Calculated properties

Q: What does r2SCAN meta-GGA give for Ag diffusion along the Σ11 (113)[1-10] symmetric tilt grain boundary in fcc Rh (remark: this method missed its lab check)?
A: The segregation energy from its most stable site in bulk Rh (negative if bound) is -0.36 eV.

Task: estimate the RPBE result for C diffusion along the coincidence interface of Rh(111) with bcc Ta(110) (matched at 6:5 surface cells, rotated by 19.5°, Ta strained by -0.4% and -2.4%) (remark: the same calculation in r2SCAN missed its lab check; an idealized interface; metastable, as the host can rebuild around the defect; the defect probably lies lower away from the interface).
Answer: segregation energy from its most stable site in bulk Rh (negative if bound) -0.86 eV

Q: What does GGA-PBEsol give for Mg hopping along the Rh/TiN coincidence interface (Rh(111) ∥ TiN(111), Ti-terminated) (domain-matched at 16:13 surface unit cells, 13.9° twist, TiN carrying strains of -0.4% and -0.4%) (remark: the same calculation in r2SCAN missed its lab check; an idealized interface; metastable, as the host can rebuild around the defect)?
A: The segregation energy from its most stable site in bulk Rh (negative if bound) is -0.15 eV.

Q: What does RPBE give for Ca diffusion along the coincident-site Rh(111)/Al2O3(0001) heterointerface (Al-terminated α-Al2O3) (domain-matched at 3:1 surface unit cells, 30° twist, Al2O3 carrying strains of -2.2% and -2.2%) (remark: the same calculation in r2SCAN missed its lab check; an idealized interface; the cell's two interfaces act on each other across the thin layer)?
A: The segregation energy from its most stable site in bulk Rh (negative if bound) is -2.21 eV.